Within DFT (r2SCAN), Cd2SnS2Te (P3m1, #156) is found to have a formation energy of -0.5 eV/atom.

Within PET-OMAD-S (machine-learned potential), TaS4 (P4/mcc, #124) (remark: without LO-TO splitting) is found to have a highest phonon wavenumber at q = 0 (without LO–TO splitting) of 384 cm^-1.